DFT results

Calculations on MoO2Cl2 adsorbed on a full inhibitor layer of acetylacetone (enol) (bound by Hacac → C5H7O2* + ½ H2; 2.7 per nm²), less one molecule per cell, on Co(0001) (clean surface) (1.47 nm² supercell) with r2SCAN+rVV10 (remark: not checked against measurements) yield a molecular E_ads, negative for exothermic adsorption of -2.51 eV.

Calculations on Mo(CO)6 adsorbed on a full inhibitor layer of CF3COOH (bound by CF3COOH + OH* → C2O2F3* + H2O; 3.6 per nm²) on amorphous Al2O3 with 7.2 OH per nm² (1.11 nm² cell) with HSE06-D3(BJ)//r2SCAN+rVV10 (remark: not checked against measurements; one patch of a glass that a learned potential made; the slab has a lower form) yield a molecular E_ads, negative for exothermic adsorption of -0.54 eV.

Calculations on bis(ethylcyclopentadienyl)ruthenium adsorbed on W(110) (clean surface) (1.13 nm² supercell) with optB88-vdW//r2SCAN+rVV10 (remark: not checked against measurements; crowded by its periodic images; the adsorbed molecule has a nearly broken bond) yield a molecular E_ads, negative for exothermic adsorption of -3.54 eV.

Calculations on H2 adsorbed on methylated amorphous SiO2 (a model of SiOCH), with 2.8 Si-CH3 and 1.4 OH per nm², carrying the product of O-H* + Ru(cymene)(chd) → O-Ru(cymene)(chd·H)* (1.45 nm² cell) with r2SCAN+rVV10 (remark: not checked against measurements; one patch of a glass that a learned potential made; the slab may have a lower form) yield a molecular E_ads, negative for exothermic adsorption of -0.08 eV.